formula & system & method & product bond length r(Ga–Ge) for the newly formed bond [Å] \\
\hline
H/Si(001)-(2×1) surface & reaction Ga(CH3)3(g) + H* → Ga(CH3)2* + CH4(g) (exchange with a surface group; the two bonds swap partners) at a surface Ge atom next to Ge, 2.36 nm² supercell & r2SCAN+rVV10 & 2.44 \\